Simulation summary

| Formula | Space group | Case | Theory | Result | lab value |
|---|---|---|---|---|---|
| SbAsTe3 | C2/m | (40-1) facet | r2SCAN+rVV10 | surface energy 0.28 J/m² | - |
| LiEu2Al | P4/mmm | - | r2SCAN+rVV10 | shear modulus 18 GPa; Young's modulus 44 GPa | - |
| Zr4MoC5 | R-3m | - | r2SCAN | bulk modulus 252 GPa | - |
| Hg2SiO4 | Pbcn | - | r2SCAN, of the electrons alone, at long wavelengths | birefringence 0.182; refractive index 1.947 | Hg2SiO4 (phase not stated): refractive index = 1.95 (at 589 nm, greatest principal value) |